Computed values

Q: What does RPBE+D3 give for triclinic ordered Ge₀.₅Sn₀.₂₅Si₀.₂₅O₂ (space group P1)?
A: The mh* (harmonic average over directions) is 3.822 m_e.

Task: estimate the GGA-PBEsol result for the delta2-MoN (101̄0) surface (10.0-Å-thick slab).
Answer: γ_surf 1.7 J/m2

Q: What does GGA-PBE give for ScInSiGeO7 (space group P1)?
A: The longitudinal wave velocity of the polycrystalline aggregate is 6.903 km/s, the transverse sound velocity vt of the polycrystalline aggregate is 3.509 km/s and the ΘD (elastic) is 502.6 K.

Task: estimate the GGA-PBE result for tetragonal GaHg₇Sr₈ (space group I4/mmm) (closely spaced impurity pair).
Answer: density of states within about 0.4 eV of the Fermi energy 0.681 states/eV per atom and pair binding energy (negative = bound) -0.001 eV

Task: estimate the GGA-PBEsol result for a neutral Al antisite on the As site in trigonal ordered AlAs₀.₅Sb₀.₅ (space group P3m1) (36 atoms/cell) (remark: doubtful: the moment doesn't fit the electron count, so bands are partly filled on this k-mesh).
Answer: total spin moment ms of the cell 1.069 Bohr magnetons and maximum local spin moment 0.068 Bohr magnetons

Task: estimate the GGA-PBE result for the trigonal AlGa₂In₃N₆ (101̄0) surface (space group P31m) (5.1-Å-thick slab).
Answer: γ_surf 1.3 J/m2

Task: estimate the r²SCAN result for a Se-on-S substitution in hexagonal S₂SnTa (space group P6₃/mmc) (1/16 substitution) (remark: doubtful).
Answer: density of states within about 0.4 eV of the Fermi energy 0.249 states/eV per atom

Q: What does r²SCAN give for cubic As₄Ge₃ (space group I4̄3d)?
A: The calculated HOMO-LUMO energy gap ΔEHL is 0.000 eV.